Calculated properties

Formula, Space group, Theory, Formation energy from the elements [eV per atom], expt.
RuAs, Pnma, r2SCAN+rVV10, -0.32, -
Ba2NiIrO6, Fm-3m, PBE, -1.61, -
EuOs4Si2P2, I4/mmm, r2SCAN, -0.52, -
Be3Mn4As2Te4, P-4m2, r2SCAN+rVV10, -0.40, -
tetragonal SrCa2H4Te, "P4/mmm, tetragonal", r2SCAN, -0.95, -
monoclinic BaIr2Se4, "P21/m, monoclinic", r2SCAN, -0.90, -
orthorhombic SrTiF5, "P212121, orthorhombic", r2SCAN, -3.89, -
cubic (NH4)2ReCl6, "Fm-3m, cubic", r2SCAN+rVV10, -0.81, formation enthalpy -1036 kJ/mol
Rb2HgSiTe4, I-42m, HSE06, -0.64, -
tetragonal BiPd2O4, "I41/a, tetragonal", r2SCAN+rVV10, -0.92, -
Ag3Cl2, F-43m, HSE06, -0.34, -
K2UTcO6, Fm-3m, r2SCAN+U, -2.52, -
GeS2, I-42d, r2SCAN, -0.40, "GeS2 (phase not stated): formation enthalpy -125.4 kJ/mol, or -0.4332 eV/atom (298 K)"
monoclinic ordered Cs2CdBr1.5Cl2.5, "Pm, monoclinic", r2SCAN, -1.81, -
orthorhombic NO3Cl, "P212121, orthorhombic", r2SCAN+D4, -0.12, -
rhombohedral TlBiS2, "R-3m, rhombohedral", HSE06+D3, -0.46, -
orthorhombic NbO2F, "Pmma, orthorhombic", r2SCAN+rVV10, -3.08, -
LuPt2Sn2, P63/mmc, r2SCAN, -0.90, -
orthorhombic SeOBr2, "P212121, orthorhombic", r2SCAN+D4, -0.34, "SeOBr2 (phase not stated): formation enthalpy -140 kJ/mol, or -0.36275 eV/atom (298.15 K)"
tetragonal Th2Ti2Sb2O3, "I4/mmm, tetragonal", r2SCAN, -2.36, -
monoclinic KNaFe2AuO3, "C2, monoclinic", r2SCAN, -1.17, -
NiMn3S6, C2/m, r2SCAN, -0.77, -
monoclinic VO2F, "Cc, monoclinic", r2SCAN+U, -2.47, -
trigonal AgI, "P-3m1, trigonal", r2SCAN+rVV10, -0.27, "AgI (hexagonal, P63mc): formation enthalpy -62 kJ/mol (298 K)"
rhombohedral TlLaBr4, "R-3m, rhombohedral", r2SCAN, -1.82, -
hexagonal LaRu3Si2, "P6/mmm, hexagonal", r2SCAN, -0.69, -
RbTlF4, I41/amd, PBE, -2.05, -
monoclinic CuBrCl, "P21, monoclinic", r2SCAN+rVV10, -0.58, -
spinel MgV2O4, "Fd-3m, cubic", r2SCAN+rVV10, -2.79, -
Cu2PNS2, Cmc21, r2SCAN, -0.20, -
orthorhombic Hf4Ni3Au, "Amm2, orthorhombic", r2SCAN, -0.49, -
monoclinic ScC2O4Cl3, "C2/m, monoclinic", r2SCAN+rVV10, -1.76, -